Relaxed structures from a DFT study of S on C's site next to Ti on Si's site in SiC (P63mc)

They can include metastable forms and reference structures, such as a clean host or a free molecule. Learned potentials proposed many of the starting structures, and made any amorphous part.

A periodic cell (C199SSi199Ti, net moment 2 μB), relaxed in r2SCAN:
400
Lattice="15.3893 0 0 -7.6947 13.3275 0 0 0 20.1545" pbc="T T T"
Si -0.001 0 0
Si 3.076 0 -0.001
Si 6.155 0.001 0.003
Si 9.233 0.001 0.003
Si 12.312 0 -0.001
Si -1.538 2.666 0.001
Si 1.537 2.666 0.001
Si 4.617 2.665 0.003
Si 7.694 2.666 0.004
Si 10.772 2.665 0.003
Si -3.077 5.332 0.003
Si -0.001 5.332 0.002
Si 3.076 5.332 0.003
Si 6.156 5.331 0.003
Si 9.232 5.331 0.003
Si -4.616 7.998 0.001
Si -1.539 7.997 0.002
Si 1.538 7.997 0.002
Si 4.615 7.998 0.001
Si 7.694 7.999 -0.001
Si -6.156 10.662 0
Si -3.079 10.661 0.001
Si -0.001 10.661 0.003
Si 3.077 10.661 0.001
Si 6.155 10.662 0
C -0.001 0 1.886
C 3.076 -0.001 1.883
C 6.155 0.002 1.89
C 9.233 0.002 1.89
C 12.313 -0.001 1.883
C -1.538 2.667 1.886
C 1.537 2.667 1.886
C 4.618 2.665 1.89
C 7.694 2.666 1.89
C 10.771 2.665 1.89
C -3.077 5.332 1.888
C -0.001 5.332 1.889
C 3.076 5.332 1.888
C 6.157 5.331 1.89
C 9.232 5.331 1.89
C -4.616 7.997 1.886
C -1.539 7.997 1.889
C 1.538 7.997 1.889
C 4.615 7.997 1.886
C 7.694 7.999 1.883
C -6.156 10.663 1.886
C -3.078 10.661 1.886
C -0.001 10.661 1.888
C 3.077 10.661 1.886
C 6.155 10.663 1.886
Si -0.001 1.777 2.518
Si 3.075 1.776 2.515
Si 6.159 1.78 2.527
Si 9.229 1.78 2.527
Si 12.313 1.776 2.515
Si -1.539 4.443 2.52
Si 1.538 4.443 2.52
Si 4.615 4.444 2.519
Si 7.694 4.439 2.527
Si 10.773 4.444 2.519
Si -3.078 7.109 2.52
Si -0.001 7.108 2.521
Si 3.077 7.109 2.52
Si 6.156 7.111 2.515
Si 9.233 7.111 2.515
Si -4.618 9.774 2.518
Si -1.54 9.774 2.52
Si 1.539 9.774 2.52
Si 4.617 9.774 2.518
Si 7.694 9.775 2.517
Si -6.157 12.439 2.517
Si -3.081 12.438 2.515
Si -0.001 12.438 2.519
Si 3.08 12.438 2.515
Si 6.156 12.439 2.517
C -0.001 1.776 4.41
C 3.072 1.774 4.403
C 6.159 1.78 4.425
C 9.229 1.78 4.425
C 12.317 1.774 4.403
C -1.539 4.443 4.414
C 1.538 4.443 4.414
C 4.615 4.444 4.409
C 7.694 4.438 4.426
C 10.774 4.444 4.409
C -3.079 7.109 4.414
C -0.001 7.108 4.415
C 3.078 7.109 4.414
C 6.156 7.115 4.403
C 9.233 7.115 4.403
C -4.619 9.775 4.41
C -1.54 9.774 4.414
C 1.539 9.774 4.414
C 4.617 9.775 4.41
C 7.694 9.776 4.411
C -6.158 12.438 4.411
C -3.085 12.437 4.403
C -0.001 12.438 4.409
C 3.083 12.437 4.403
C 6.157 12.439 4.411
Si -0.001 0 5.035
Si 3.075 -0.001 5.033
Si 12.313 -0.001 5.033
Si -1.538 2.664 5.034
Si 1.537 2.664 5.034
Si 4.607 2.662 5.026
Si 10.781 2.662 5.026
Si -3.079 5.331 5.039
Si -0.001 5.331 5.039
Si 3.078 5.331 5.039
Si 6.154 5.341 5.026
Si 9.235 5.341 5.026
Si -4.619 7.999 5.034
Si -1.54 7.997 5.039
Si 1.539 7.997 5.039
Si 4.618 7.999 5.034
Si 7.694 8 5.033
Si -6.157 10.663 5.035
Si -3.081 10.662 5.034
Si -0.001 10.663 5.039
Si 3.08 10.662 5.034
Si 6.156 10.663 5.035
Si -1.547 13.322 5.026
Si 1.546 13.322 5.026
Si 7.694 2.666 5.088
C -0.001 -0.001 6.924
C -1.534 2.663 6.921
C 1.533 2.663 6.921
C 4.59 2.657 6.898
C 10.798 2.657 6.898
C -3.078 5.332 6.929
C -0.001 5.331 6.927
C 3.077 5.332 6.929
C 6.15 5.359 6.898
C 9.239 5.359 6.898
C -4.617 8.003 6.921
C -1.54 7.997 6.927
C 1.539 7.997 6.927
C 4.616 8.003 6.921
C 7.694 8.001 6.923
C -6.158 10.663 6.924
C -3.084 10.659 6.921
C -0.001 10.662 6.929
C 3.083 10.659 6.921
C 6.156 10.663 6.924
C -4.621 13.326 6.923
C -1.56 13.31 6.898
C 1.559 13.31 6.898
C 4.62 13.326 6.923
C 7.694 2.666 7.015
Si 7.694 0.798 7.542
Si 4.617 0.889 7.547
Si 10.772 0.889 7.547
Si 6.076 3.6 7.542
Si 9.312 3.6 7.542
Si 7.694 6.219 7.547
Si 1.537 0.888 7.553
Si 13.851 0.888 7.553
Si -0.001 3.552 7.554
Si 3.066 3.551 7.557
Si 12.322 3.551 7.557
Si -1.539 6.22 7.557
Si 1.538 6.22 7.557
Si 4.613 6.232 7.557
Si 10.775 6.232 7.557
Si -3.08 8.887 7.554
Si -0.001 8.885 7.557
Si 3.079 8.887 7.554
Si 6.156 8.887 7.553
Si 9.233 8.887 7.553
Si -1.548 11.543 7.557
Si 1.547 11.543 7.557
Si -4.619 11.551 7.553
Si 4.618 11.551 7.553
Si 7.694 11.551 7.554
C 7.694 0.617 9.363
C 4.616 0.889 9.447
C 10.772 0.889 9.447
C 5.92 3.69 9.363
C 9.468 3.69 9.363
C 7.694 6.22 9.447
C 1.535 0.887 9.452
C 13.853 0.887 9.452
Ti 7.694 2.666 9.492
C -0.001 3.555 9.451
C 3.03 3.551 9.454
C 12.359 3.551 9.454
C -1.536 6.222 9.453
C 1.535 6.222 9.453
C 4.595 6.263 9.454
C 10.793 6.263 9.454
C -3.078 8.885 9.451
C -0.001 8.881 9.453
C 3.076 8.885 9.451
C 6.155 8.89 9.452
C 9.233 8.89 9.452
C -4.621 11.549 9.452
C -1.566 11.511 9.454
C 1.565 11.511 9.454
C 4.62 11.549 9.452
C 7.694 11.551 9.452
Si 3.077 0 10.069
Si 12.311 0 10.069
Si -1.522 2.665 10.072
Si 1.521 2.665 10.072
Si 4.583 2.681 10.057
Si 10.805 2.681 10.057
Si -3.075 5.333 10.067
Si -0.001 5.331 10.072
Si 3.074 5.333 10.067
Si 6.126 5.353 10.057
Si 9.263 5.353 10.057
Si -4.609 8.013 10.072
Si -1.539 7.997 10.072
Si 1.538 7.997 10.072
Si 4.608 8.013 10.072
Si 7.694 7.997 10.069
Si -3.088 10.648 10.072
Si 3.087 10.648 10.072
Si -0.001 10.659 10.067
Si 6.157 10.664 10.073
Si 9.231 10.664 10.073
Si -1.543 13.291 10.057
Si 1.542 13.291 10.057
Si 7.694 13.325 10.073
S 7.694 2.666 11.801
C -0.001 0 11.967
C -1.526 2.666 11.967
C 1.525 2.666 11.967
C 4.58 2.668 11.968
C 10.808 2.668 11.968
C -3.078 5.332 11.965
C -0.001 5.332 11.965
C 3.077 5.332 11.965
C 6.135 5.362 11.968
C 9.253 5.362 11.968
C -4.61 8.008 11.967
C -1.539 7.996 11.965
C 1.538 7.996 11.965
C 4.609 8.008 11.967
C 7.694 8.002 11.967
C -6.157 10.663 11.967
C -3.085 10.651 11.967
C -0.001 10.662 11.965
C 3.084 10.651 11.967
C 6.156 10.663 11.967
C -4.622 13.325 11.967
C -1.556 13.296 11.968
C 1.555 13.296 11.968
C 4.621 13.325 11.967
Si -0.001 1.775 12.6
Si 3.043 1.775 12.598
Si 12.345 1.775 12.598
Si -1.537 4.444 12.595
Si 1.535 4.444 12.595
Si 4.607 4.448 12.606
Si 10.781 4.448 12.606
Si -3.076 7.11 12.595
Si -0.001 7.108 12.594
Si 3.075 7.11 12.595
Si 6.14 7.139 12.598
Si 9.248 7.139 12.598
Si -4.619 9.775 12.6
Si -1.54 9.771 12.595
Si 1.539 9.771 12.595
Si 4.618 9.775 12.6
Si 7.694 9.779 12.596
Si -6.16 12.437 12.596
Si -3.098 12.411 12.598
Si -0.001 12.429 12.606
Si 3.097 12.411 12.598
Si 6.159 12.437 12.596
Si 5.97 1.671 12.66
Si 9.418 1.671 12.66
Si 7.694 4.656 12.66
C -0.001 1.776 14.496
C 3.071 1.776 14.496
C 6.138 1.767 14.512
C 9.251 1.767 14.512
C 12.317 1.776 14.496
C -1.539 4.443 14.493
C 1.538 4.443 14.493
C 4.616 4.443 14.501
C 10.773 4.443 14.501
C 7.694 4.463 14.512
C -3.078 7.109 14.493
C -0.001 7.108 14.492
C 3.077 7.109 14.493
C 6.153 7.115 14.496
C 9.235 7.115 14.496
C -4.618 9.775 14.496
C -1.54 9.774 14.493
C 1.539 9.774 14.493
C 4.617 9.775 14.496
C 7.694 9.776 14.493
C -6.158 12.439 14.493
C -3.083 12.434 14.496
C -0.001 12.439 14.501
C 3.082 12.434 14.496
C 6.157 12.439 14.493
Si -0.001 0 15.118
Si -1.535 2.667 15.12
Si 1.534 2.667 15.12
Si 4.598 2.671 15.134
Si 7.694 2.666 15.108
Si 10.79 2.671 15.134
Si -3.073 5.334 15.12
Si -0.001 5.333 15.116
Si 3.072 5.334 15.12
Si 6.142 5.344 15.134
Si 9.246 5.344 15.134
Si -4.614 8 15.12
Si -1.538 7.996 15.116
Si 1.537 7.996 15.116
Si 4.613 8 15.12
Si 7.694 8.003 15.12
Si -6.157 10.663 15.118
Si -3.08 10.658 15.12
Si -0.001 10.657 15.12
Si 3.079 10.658 15.12
Si 6.156 10.663 15.118
Si -4.622 13.325 15.12
Si -1.544 13.31 15.134
Si 1.543 13.31 15.134
Si 4.621 13.325 15.12
C -0.001 0 17.006
C 3.077 0 17.007
C 12.312 0 17.007
C -1.539 2.667 17.008
C 1.538 2.667 17.008
C 4.613 2.666 17.014
C 7.694 2.666 16.994
C 10.775 2.666 17.014
C -3.077 5.332 17.008
C -0.001 5.332 17.005
C 3.076 5.332 17.008
C 6.153 5.334 17.014
C 9.235 5.334 17.014
C -4.616 7.997 17.008
C -1.539 7.997 17.005
C 1.538 7.997 17.005
C 4.615 7.997 17.008
C 7.694 7.998 17.007
C -6.157 10.663 17.006
C -3.078 10.661 17.008
C -0.001 10.661 17.008
C 3.077 10.661 17.008
C 6.155 10.663 17.006
C -1.541 13.325 17.014
C 1.54 13.325 17.014
Si 1.537 0.889 17.638
Si 4.613 0.887 17.642
Si 7.694 0.888 17.639
Si 10.775 0.887 17.642
Si 13.851 0.889 17.638
Si -0.001 3.556 17.639
Si 3.073 3.557 17.643
Si 6.154 3.555 17.639
Si 9.234 3.555 17.639
Si 12.315 3.557 17.643
Si -1.538 6.221 17.638
Si 1.537 6.221 17.638
Si 4.613 6.222 17.643
Si 7.694 6.223 17.642
Si 10.776 6.222 17.643
Si -3.077 8.885 17.639
Si -0.001 8.884 17.638
Si 3.076 8.885 17.639
Si 6.154 8.886 17.638
Si 9.234 8.886 17.638
Si -4.618 11.55 17.638
Si -1.54 11.547 17.643
Si 1.538 11.547 17.643
Si 4.617 11.55 17.638
Si 7.694 11.551 17.637
C 1.538 0.889 19.53
C 4.616 0.889 19.533
C 7.694 0.89 19.531
C 10.773 0.889 19.533
C 13.85 0.889 19.53
C -0.001 3.556 19.531
C 3.077 3.555 19.534
C 6.156 3.554 19.531
C 9.232 3.554 19.531
C 12.311 3.555 19.534
C -1.539 6.22 19.532
C 1.538 6.22 19.532
C 4.616 6.22 19.534
C 7.694 6.221 19.533
C 10.773 6.22 19.534
C -3.077 8.885 19.531
C -0.001 8.885 19.532
C 3.076 8.885 19.531
C 6.154 8.886 19.53
C 9.234 8.886 19.53
C -4.617 11.55 19.53
C -1.539 11.551 19.534
C 1.538 11.551 19.534
C 4.616 11.55 19.53
C 7.694 11.551 19.53
